{"formula": "Zr4CN", "sg": "Cmmm", "case": "+2% biaxial strain in the (010) plane", "xc": "HSE06", "lowest ω_opt(Γ) (< 0 if imaginary) [1/cm]": 78.49}